| compound | symmetry | theory | remark | net spin moment [μ_B/atom] |
|---|---|---|---|---|
| Cs2Pd2Hg | R-3m | DFT (r2SCAN) | the magnetic order is undecided | 0.06 |